| formula | symmetry | method | E(VB) − E(VB−1) [eV] |
|---|---|---|---|
| RaSe2 | C2/c | r²SCAN+rVV10 | 0.15 |